First-principles data

With PBE+U, we obtain for Gd10CoSnSb4 (space group I422) a formation energy of -0.7 eV/atom.